Simulation summary

With HSE06, we obtain for Mn₂O₅Ti [#63] a cell volume per atom of 11.5 Å³ per atom.
With vdW-DF3-opt2, we obtain for AsP6 [P2] a cell volume per atom of 24.2 Å³ per atom.
Calculations on Mg₄O₉V₅ [#162] with r²SCAN yield a cell volume per atom of 9.6 Å³ per atom.
Calculations on AlAs₂In [#160] with r²SCAN+rVV10 yield a cell volume per atom of 25.3 Å³ per atom.
With r²SCAN, we obtain for Ni3CuO [Pm-3m] a cell volume per atom of 10.5 Å³ per atom.
With r²SCAN, we obtain for Ag₄FeIr₃O₃₂S₈ [#12] a cell volume per atom of 12.6 Å³ per atom.
Calculations on Co₄₅N₈Pt₁₅ [#164] with r²SCAN yield a cell volume per atom of 11.3 Å³ per atom.
With r²SCAN+U, we obtain for MgFe5V6O24 [P1] a cell volume per atom of 13.0 Å³ per atom.